Formula	Space group	Functional	Remark	Result
Lu2ZnS4	Fd-3m	G0W0 with the Wannier-Mott model (from r²SCAN)	-	G0W0-BSE energy of the first direct exciton 2.09 eV
Sc2Ti3O9	C2/c	G0W0 with the Bethe-Salpeter equation (from r²SCAN)	-	G0W0-BSE energy of the first direct exciton 3.94 eV; computed excitonic binding energy entering the optical bandgap 0.65 eV
CrO3	Pnma	G0W0 with the Bethe-Salpeter equation (from r²SCAN)	-	G0W0-BSE energy of the first direct exciton 2.35 eV; first singlet exciton binding energy using G0W0 levels 1.58 eV
wolframite InTaO4	P2/c	G0W0 with the Bethe-Salpeter equation (from r²SCAN)	-	G0W0-BSE energy of the first direct exciton 5.30 eV; computed excitonic binding energy entering the optical bandgap 0.65 eV
TeSeO4	Ima2	G0W0 with the Bethe-Salpeter equation (from r²SCAN)	-	G0W0-BSE energy of the first direct exciton 4.47 eV; computed excitonic binding energy entering the optical bandgap 0.62 eV
CsRbMgGeTe4	C2	G0W0 with the Bethe-Salpeter equation (from r²SCAN)	-	G0W0-BSE energy of the first direct exciton 2.15 eV; computed excitonic binding energy entering the optical bandgap 0.62 eV
Be2PtS3	P-4m2	G0W0 with the Bethe-Salpeter equation (from r²SCAN)	-	G0W0-BSE energy of the first direct exciton 2.46 eV; computed excitonic binding energy entering the optical bandgap 0.22 eV
CaHgTi2O6	I-42m	G0W0 with the Bethe-Salpeter equation (from r²SCAN)	-	G0W0-BSE energy of the first direct exciton 2.63 eV; computed excitonic binding energy entering the optical bandgap 0.16 eV
AuTaO4	C2/c	G0W0 with the Bethe-Salpeter equation (from r²SCAN)	-	G0W0-BSE energy of the first direct exciton 2.38 eV; first singlet exciton binding energy using G0W0 levels 0.70 eV
LaAuO2	R-3m	G0W0 with the Bethe-Salpeter equation (from r²SCAN)	-	G0W0-BSE energy of the first direct exciton 3.82 eV; computed excitonic binding energy entering the optical bandgap 0.34 eV
Be2C	Fm-3m	G0W0 with the Wannier-Mott model (from r²SCAN)	with the binding by the Wannier-Mott model	G0W0-BSE energy of the first direct exciton 5.52 eV
RhTa9O24	P1	G0W0 with the Bethe-Salpeter equation (from r²SCAN)	-	G0W0-BSE energy of the first direct exciton 1.95 eV; first singlet exciton binding energy using G0W0 levels 1.28 eV